Simulation summary

* Li₂Co₃NbO₈ [P6₃mc, #186], Ni(Co) center, on 1 of 6 sublattice sites: hybrid DFT (HSE06) calculated widest gap near the Fermi level 1.551 eV, calculated gap between filled and empty levels 1.551 eV, net spin moment of the cell 1 μB, largest spin moment on one atom 0.912 μB
* Ba4Sr3Ca2 [C2/m], (010) surface, 6.7 Å film: DFT (r2SCAN) density of states within about 0.2 eV of the Fermi level 1.397 states/eV per atom
* FrAuI₂Cl [I4/mmm, #139], (100)-oriented surface, d_slab = 4.1 Å: HISS electron affinity 4.7 eV
* Cd3HgZn6S10 [Pm]: DFT-PBEsol density 4.846 g/cm³, mean distance to the nearest neighbour 2.359 Å, lattice constant a 6.762 Å, lattice constant b 3.912 Å, lattice constant c 16.36 Å, β of the conventional cell 97.95 °